DFT results

[DFT-HSE06] magnesium oxide, pair made of a Ga substitutional on Mg and a Ti substitutional on Mg, charge 0, spin 1/2, about C2v symmetry, nucleus: Ga with 4 O at 2.08 to 2.24 Å, part of the defect, 2.62 Å from the atom with the most spin (remark: this charge is never the stable one; the isotropic part lacks core polarization): ⁶⁹Ga A-tensor eigenvalue of least magnitude = -1549 MHz, intermediate-magnitude principal value of the ⁶⁹Ga hyperfine tensor = -1556 MHz, ⁶⁹Ga principal hyperfine coupling constant (largest in magnitude) = -1561 MHz
[DFT-HSE06] beta-gallium oxide, Rh substitutional on Ga, charge +2, spin 1, on the Ga site with 6 O at a mean 2.00 Å, about Cs symmetry, nucleus: Ga with 4 O at 1.81 to 1.91 Å, 3.41 Å from the atom with the most spin, mean of 2 alike (remark: the isotropic part lacks core polarization): ⁶⁹Ga A-tensor eigenvalue of least magnitude = -13.1 MHz, intermediate-magnitude principal value of the ⁶⁹Ga hyperfine tensor = -15.4 MHz, ⁶⁹Ga principal hyperfine coupling constant (largest in magnitude) = -15.8 MHz
[DFT-HSE06] gallium nitride, pair made of an In substitutional on Ga and a Mn substitutional on Ga, charge +1, spin 3/2, about C1 symmetry, nucleus: Ga with 4 N at 1.93 to 1.99 Å, 3.21 Å from the atom with the most spin (remark: the isotropic part lacks core polarization): ⁶⁹Ga A-tensor eigenvalue of least magnitude = 21.7 MHz, intermediate-magnitude principal value of the ⁶⁹Ga hyperfine tensor = 22.1 MHz, ⁶⁹Ga principal hyperfine coupling constant (largest in magnitude) = 27.6 MHz
[DFT-HSE06] gallium arsenide, pair made of a S substitutional on As and a missing Ga atom, charge -1, spin 1/2, about Cs symmetry, nucleus: Ga with 4 As at 2.46 to 2.50 Å, 2.47 Å from the atom with the most spin, mean of 2 alike (remark: the isotropic part lacks core polarization): ⁶⁹Ga A-tensor eigenvalue of least magnitude = 16.4 MHz, intermediate-magnitude principal value of the ⁶⁹Ga hyperfine tensor = 19.3 MHz, ⁶⁹Ga principal hyperfine coupling constant (largest in magnitude) = 51.1 MHz
[DFT-HSE06] gallium phosphide, Ge substitutional on P, charge 0, spin 1/2, about C1 symmetry, nucleus: Ga with 3 P at 2.34 to 2.36 Å and 1 Ge at 2.52 Å, 2.52 Å from the atom with the most spin (remark: sensitive to the k-mesh; the isotropic part lacks core polarization): ⁶⁹Ga A-tensor eigenvalue of least magnitude = 10.8 MHz, intermediate-magnitude principal value of the ⁶⁹Ga hyperfine tensor = 12.2 MHz, ⁶⁹Ga principal hyperfine coupling constant (largest in magnitude) = 158 MHz
[DFT-HSE06] diamond cubic Si (Fd-3m), Ga on Si's site next to interstitial Mn, charge 0, spin 2, about Cs symmetry, nucleus: Ga with 4 Si at 2.34 to 2.47 Å and 1 Mn at 2.49 Å, part of the defect, 2.49 Å from the atom with the most spin (remark: the isotropic part lacks core polarization): ⁶⁹Ga A-tensor eigenvalue of least magnitude = -17.3 MHz, intermediate-magnitude principal value of the ⁶⁹Ga hyperfine tensor = -17.6 MHz, ⁶⁹Ga principal hyperfine coupling constant (largest in magnitude) = -26.4 MHz